## monoclinic hafnium titanate (#13)
SevenNet-l3i5 (machine-learned potential) results
V/N: 13 Å3/atom

## tetragonal Ti2Nb2CN3 (#139)
DFT-LDA results
V/N: 10 Å3/atom